Crystal; Space group; System; Theory; Remark; Result
MnRh2In; P4/mmm, no. 123; neutral Mn-on-In antisite, biaxially strained by -1% in the (001) plane, cell of 32 atoms; PBEsol+DMFT; -; "largest lasting moment of a d shell in the paramagnet 3.980 μB; largest instantaneous moment of a d shell 4.079 μB"
Li5CuO4; C2/m; -; PBEsol+DMFT; -; "largest lasting moment of a d shell in the paramagnet 0.029 μB; largest instantaneous moment of a d shell 0.817 μB"
Fe6Pt2PdNi; P4mm, no. 99; Pt-site Ga (site 2 of 2), 12.5% Ga doping; r²SCAN+rVV10; -; "density of states within about 0.4 eV of the Fermi level 0.661 states/eV per atom; spin polarisation near the Fermi level -57.75 %; net spin moment of the cell 78.37 μB; largest spin moment on one atom 3.197 μB"
MgScZr2; P4mm, no. 99; -; PET-MAD-S 1.6 (machine-learned potential); -; lowest optical phonon at the zone centre (negative if imaginary) 106.8 cm⁻¹
Ga2BN3; Imm2, no. 44; (100)-oriented surface, t_film = 5.9 Å; GGA-PBEsol; -; surface energy 1.57 J/m²
MnAuSe4; P2/m, no. 10; -; optB88-vdW; doubtful: it includes the strain energy of another functional's geometry; formation energy -0.22 eV per atom
Zr2PtPdGa2; P-6m2, no. 187; neutral Pt-on-Zr antisite, cell size N_atoms = 36; r²SCAN; -; "mean outward shift of the defect site's first shell of neighbours -0.071 Å; largest shift of a host atom 0.198 Å"
Zr2O; P-3m1, no. 164; -; HSE06; -; density of states within about 0.4 eV of the Fermi level 0.243 states/eV per atom
MgScS2; R-3m, no. 166; neutral vacant Mg site, cell size N_atoms = 28; r²SCAN+rVV10; -; density of states within about 0.4 eV of the Fermi level 0.375 states/eV per atom
ordered Zr0.5Ti0.5N; P-3m1, no. 164; (10-10)-oriented surface, t_film = 9.0 Å; GGA-PBEsol; -; surface energy 2.80 J/m²
KNaZn3O4; Cm, no. 8; neutral Na-on-Zn antisite (site 2 of 3), relative to the pure elements, supercell of 27 atoms; HSE06; doubtful: it includes the strain energy of another functional's geometry; formation energy 2.04 eV
CaMg2PBi; P3m1, no. 156; neutral vacant Bi site, cell size N_atoms = 45; r²SCAN; -; "mean outward shift of the defect site's first shell of neighbours -0.088 Å; largest shift of a host atom 0.480 Å"
V4Ni3; P6/mmm, no. 191; -; mBEEF; doubtful: it includes the strain energy of another functional's geometry; formation energy -0.20 eV per atom
K2MnH6; Fm-3m, no. 225; -; r²SCAN; -; largest spin moment on one atom 2.568 μB
SrMgPd4Sn2; R-3m, no. 166; (11-20)-oriented surface, t_film = 9.0 Å; r²SCAN; doubtful; density of states within about 0.2 eV of the Fermi level 0.440 states/eV per atom
Mg2ZnO3; Ama2, no. 40; (010)-oriented surface, t_film = 4.0 Å; LDA; doubtful: it includes the strain energy of another functional's geometry; surface energy 1.00 J/m²